DFT results

| Compound | Space group | Theory | Result |
|---|---|---|---|
| C8H12O2 | P-1 | hybrid DFT (HSE06) | calculated least direct gap 6.77 eV; calculated band gap with spin-orbit coupling 6.74 eV |
| K3ScBr6 | P21/c | r²SCAN+rVV10 | calculated least direct gap 3.84 eV |
| Rb2TaSeCl5 | I4mm | hybrid DFT (HSE06) | calculated least direct gap 2.83 eV; calculated band gap with spin-orbit coupling 2.72 eV; calculated least direct gap with spin-orbit coupling 2.72 eV |
| PbHgF4 | I4/mcm | DFT (r2SCAN) | calculated least direct gap 2.43 eV; calculated band gap with spin-orbit coupling 2.33 eV |
| C5H9NO3S | P-1 | hybrid DFT (HSE06) | calculated least direct gap 3.88 eV; calculated band gap with spin-orbit coupling 3.76 eV |
| AcWO4Br | C2/m | hybrid DFT (HSE06) | calculated least direct gap 4.33 eV; calculated band gap with spin-orbit coupling 4.00 eV; calculated least direct gap with spin-orbit coupling 4.26 eV |
| Pd(NH3)4Cl2·4NH3 | P2_1/c | hybrid DFT (HSE06) | calculated least direct gap 5.30 eV; calculated band gap with spin-orbit coupling 5.24 eV |
| CsMnCl3·2H2O | Pcca | hybrid DFT (HSE06) | calculated least direct gap 5.56 eV |
| Sr2P7Cl | C2/c | hybrid DFT (HSE06) | calculated least direct gap 2.66 eV; calculated band gap with spin-orbit coupling 2.66 eV |
| MgSnBr4 | P2/m | hybrid DFT (HSE06) | calculated least direct gap 3.79 eV; calculated band gap with spin-orbit coupling 3.04 eV; calculated least direct gap with spin-orbit coupling 3.69 eV |
| ScPuCl5 | C2/c | hybrid DFT (HSE06) | calculated least direct gap 0.67 eV |
| Ca3MgO4 | Cmmm | hybrid DFT (HSE06) | calculated least direct gap 5.67 eV; calculated band gap with spin-orbit coupling 5.60 eV |